Calculated properties

With r2SCAN meta-GGA, we obtain for Cu3Au-type Ir3Ta a ρ_calc of 21.26 g/cc, a formation energy ΔEcp relative to the most competing phases of -160 meV per atom, an E_coh per atom of 8.05 eV atom⁻¹ and a DOS at EF of 0.28 per eV per atom. Measurements on it find a density of 20.6 g/cm³ (approximate).